Compound, Symmetry, System, Method, Remark, Result
CrRu3, Pmmn, -, mBEEF, -, calculated band gap 0.00 eV
Ir2BiO6, P-31m, -, hybrid DFT (HSE06), not the ground state, mean density of states in a window of roughly ±0.2 eV centred on EF 0.123 states/eV per atom; spin polarization P close to the Fermi level -41.48 %; highest spin magnetic moment among all atomic sites 0.703 μ_B
Zn₂PdBa, No. 160, "Hg at the Zn position (HgZn) (site 2 of 2), substituted fraction x = 1/16", DFT (r2SCAN), -, a 4.473 Å; c 16.98 Å; average nearest-neighbor distance at the 6-coordinate dopant site 2.809 Å; atomic volume change ΔΩ/Ω0 0.915 %
Ag₃Cu₃O₂, No. 1, -, vdW-DF-cx, -, calculated band gap 0.00 eV